When the elementary step SiI₃CH₃* + * → SiI₂CH₃* + I* on Mo(110) is calculated with RPBE//rev-vdW-DF2 (remark: it probably has a faster way to split; no saddle, as the path falls straight to the products; a reactant or product has no intact minimum; further bonds break past the saddle), the energy of the proposed path's top relative to the gas-phase reactant is -0.24 eV.